DFT results

When HfNiCuIn in F-43m is calculated with RPA@r2SCAN, the formation energy is -0.34 eV per atom.
We ran PBEsol on K2AcScSe4 in P2/m and found that its mean electronic relative permittivity is 5.920 and its long-wavelength refractive index (mean over directions) is 2.433.
We ran r²SCAN on Ba2PdO4 in Cmmm (remark: without LO-TO splitting) and found that its highest zone-center phonon is 491 cm⁻¹.
We ran LDA on VCrB2 in Amm2 and found that its calculated band gap is 0.00 eV.
We ran HSE06 on Cu2B2S3Se in C2 (+2% biaxial strain in the (001) plane, other dimensions held) and found that its calculated band gap is 2.67 eV.
We ran r²SCAN on Mg2SeTe in I-42d ((001) biaxial strain, ε = -1.2%) (remark: without LO-TO splitting) and found that its highest zone-center phonon is 311 cm⁻¹.
We ran r²SCAN on Ti4CdAg in P4/mmm and found that its density of states within about 0.2 eV of the Fermi level is 0.665 states/eV per atom, its Drude plasma energy (mean over directions) is 3.074 eV, its Drude plasma energy (in the basal plane) is 2.796 eV, its Drude plasma energy (along c) is 3.565 eV, its resistivity times mean free path, ρλ (mean over directions) is 20.23 10⁻¹⁶ Ω m² and its resistivity times mean free path, ρλ (in the basal plane) is 22.47 10⁻¹⁶ Ω m².
When La4Pt4IBr3 in Cm is calculated with r2SCAN+D3(BJ), the volume is 30.3 Å³ per atom.
We ran PBEsol on CaPdZnGa in R3m and found that its resistivity times mean free path, ρλ (mean over directions) is 11.60 10⁻¹⁶ Ω m², its resistivity times mean free path, ρλ (in the basal plane) is 9.382 10⁻¹⁶ Ω m², its resistivity times mean free path, ρλ (along c) is 21.95 10⁻¹⁶ Ω m², its Poisson's ratio (Hill average) is 0.298, its longitudinal speed of sound in a polycrystal is 4.128 km/s and its transverse speed of sound in a polycrystal is 2.212 km/s.
When ScFeGa5 in P4/mmm is calculated with PET-OMat-S (machine-learned potential), the volume is 16.4 Å³ per atom.
When SrPdBr6 in R-3 is calculated with N12 (remark: doubtful), the mean electronic relative permittivity is 6.606 and the long-wavelength refractive index (mean over directions) is 2.570.
When RbMgAsBr5Cl in P1 is calculated with HSE06, the volume is 34.8 Å³ per atom.
When BaZnO2 in Cmcm ((010) biaxial strain, ε = +2%) is calculated with PBEsol, the energy relative to the unstrained cell is 6.306 meV/atom and the mean in-plane stress, positive in tension is 3.260 GPa.
We ran AK13 on RbKZnO2 in I4mm and found that its electron effective mass is 1.20 electron masses.
When CaY2SnO6 in R3 ((10-10) biaxial strain, ε = +1.5%) is calculated with MACE-MPA-0 (machine-learned potential), the volume is 14.6 Å³ per atom.
We ran r²SCAN on CsK2Br3 in Immm (remark: without LO-TO splitting) and found that its highest zone-center phonon is 120 cm⁻¹.
We ran PET-OMat-S (machine-learned potential) on Zr2Ti3VO2 in Imm2 and found that its volume is 15.0 Å³ per atom.
When SnS2 in Fd-3m (+3.6% shear, axes [001] and [110]) is calculated with MACE-MPA-0 (machine-learned potential), the energy relative to the unstrained cell is 3.273 meV/atom and the shear stress is 1.224 GPa.
When RbNaMg2Sb2 in P4mm is calculated with PBEsol+D3(BJ), the calculated band gap is 1.03 eV.
We ran PET-OMat-S (machine-learned potential) on Pd4AuGaP in P4/mmm and found that its shear modulus (Hill average) is 49.58 GPa, its Young's modulus (Hill average) is 134.0 GPa, its elastic constant C11 is 201.2 GPa, its elastic constant C12 is 147.9 GPa, its elastic constant C13 is 104.3 GPa and its elastic constant C33 is 240.2 GPa.
When CdLa3O in Pm-3m (uniaxial [110] strain of +2%, laterally clamped) is calculated with PET-MAD-S 1.6 (machine-learned potential), the energy relative to the unstrained cell is 3.410 meV/atom and the uniaxial stress, positive in tension is 2.062 GPa.
We ran PET-OMat-S (machine-learned potential) on HfCuGe in P6_3mc (same cell size and shape as HfCuSn) (remark: without LO-TO splitting) and found that its highest zone-center phonon is 160 cm⁻¹.
When 2H-TaS2 in P63/mmc is calculated with LDA, the density of states within about 0.2 eV of the Fermi level is 0.770 states/eV per atom.
When AlTiZnGa in Pmmm is calculated with HSE06, the lowest optical phonon at the zone centre (negative if imaginary) is 157.2 cm⁻¹.